DFT results

Within r²SCAN, Gd3AsS5Cl2 [Cc] is found to have an electrons per atom (filled shells, S 3p) of 4.6, a band centre from the valence band top (filled shells, S 3p) of -1.99 eV, an electrons per atom (filled shells, Cl 3p) of 5.5 and a band centre from the valence band top (filled shells, Cl 3p) of -2.83 eV.